Calculated properties

| crystal | symmetry | system | theory | remark | total spin moment per cell [μB] | largest single-site spin moment (m<sub>max</sub>) [μB] |
|---|---|---|---|---|---|---|
| GaAl<sub>2</sub>Sb<sub>2</sub>As | #156 | neutral Ga<sub>i</sub>, supercell of 24 atoms | PBEsol+D3(BJ) | doubtful | 0.000 | 0.000 |